When the band of the O-H stretch of OH bonded to Hf and Si (one mode per cell) at the reacting site after the step Hf-O-H* + SiMe3(NMe2) → Hf-O-SiMe3* + HNMe2 (earlier: HfCl4 binds at O-H and loses Cl as HCl, then H2O replaces the grafted group's Cl with OH, releasing HCl (three times)) on SiO2(101) (α-cristobalite, 4.9 single silanols/nm²) (1.6 nm² cell) is calculated with PBEsol (remark: another conformer than in r2SCAN+rVV10; the product may have lower forms), the mean internuclear distance r of the bonds taking part in the stretch is 0.982 Å.